DFT results

adsorbate-free (111) surface of CoSi2 with Si/Co/Si as its top three atomic layers, C atom (bonded to 3 H and Si; one of 3 alike) of intact adsorbed SiMe3(NMe2), areal coverage of 0.91 per square nanometer; r2SCAN ΔSCF on r2SCAN+rVV10 geometries (remark: not checked against measurements; the hole is probably overscreened in this small cell); core-level C 1s binding-energy shift (relative to C bonded to 3 H and Si in gaseous SiMe3(NMe2), after adding the adsorbate-free surface's work function) -0.06 eV
gas-phase ion-pair formation e⁻ + SnMe(NMe2) → SnMe⁻ + NMe2⁺ (rearranged) + e⁻; r2SCAN-D4//ωB97X-D3(BJ) (remark: not checked against measurements); thermodynamic energy threshold E_thr at 0 K 7.52 eV
IrSi [No. 62], Ar_i diffusion, on the way Ar takes a site of Si and pushes that atom out, at the highest saddle for diffusion in three dimensions, Ar next to 5 Ir and 4 Si, host Si/Ir displaced off the lattice sites; DFT (r2SCAN); d_min(Ar-Ir) 2.39 Å; d_min(Ar-Si) 2.65 Å; Ar offset from the closest perfect-lattice Si position (a vacancy) 1.20 Å; Ar displacement from the center of the nearest Ir vacancy 1.5 Å
Si vacancy with added 2 H near the interface of Si4O5N2 on Si(001), in the silicon, 1.0 Å away from interface 1; DFT (r2SCAN) (remark: one site in one model; its rebonding leaves an atom further out short of a bond; not checked against measurements); energy released on binding 2 free H atoms at constant charge +2 5.28 eV